Simulation summary

With r2SCAN-D4/SMD//B3LYP-D4, we obtain for the Si(OH)3-OSi(CH3)3 cluster (model of a silylated oxide or low-k film) undergoing Si-O bond scission by water in aqueous solution (3 further explicit waters, in pure water, associative path) (remark: this method missed its lab check) a maximum Gibbs energy rise from the reactants or any minimum to a later transition state at 25 °C of 85.1 kJ mol⁻¹ and a decadic logarithm of the Eyring–Polanyi rate per bond in s⁻¹ at 25 °C in neat water of -2.1.
With r2SCAN, we obtain for a vacancy of Si next to interstitial F in 4H-SiC (P63mc) (4H polytype, charge -3, Cs symmetry, local vibrational mode: the only one, mainly a stretch of C-F) (remark: may lie within the host's longitudinal optical band) a wave number within the harmonic approximation of 1003 cm-1 and a harmonic vibrational frequency with carbon-13 substituted for carbon-12 at a neighbouring site 1.41 Å from the defect's fluorine atom of 979 cm-1.